Computed values

BaIrZnAl2 (P4/mmm); r2SCAN meta-GGA; Vzz(Ir): -2.65 ×10²¹ V/m²; asymmetry parameter of the electric field gradient at Ir: 0.00
Sn2P2S6 (tin thiohypodiphosphate) (P2_1/c); r2SCAN + spin-orbit coupling; Seebeck coefficient S of the undoped material at 900 K: -491 uV/K